DFT results

- HfF4(-111), reaction HfH3* + F* → Hf vacancy + HfH3F(g) at a top Hf atom (originally bonded to 6 F), 1.78 nm² cell: RPBE//r2SCAN+rVV10 (remark: not checked against measurements) desorption energy of the etch product 2.26 eV